Computed values

| Crystal | Symmetry | Method | Remark | m_h* (harmonic average over directions) [m_0] |
|---|---|---|---|---|
| As2SSeCl2 | P21/m | DFT (LDA) | - | 1.095 |
| ordered Zn0.25Cd0.75Se0.5S0.25Te0.25 | Pm | DFT (r2SCAN) | doubtful | 0.531 |
| NbWReS6 | Cm | PBE+D3(BJ) | - | 0.712 |
| Rb2NaAgTi2O6 | C2 | DFT-PBEsol | doubtful | 4.087 |